First-principles data

| compound | space group | case | method | atomic volume [A^3/atom] |
|---|---|---|---|---|
| CdHg2ZnTe4 | Pmm2 | -2.4% uniaxial strain along [001] | MACE-MPA-0+D3(BJ) (machine-learned potential) | 33.3 |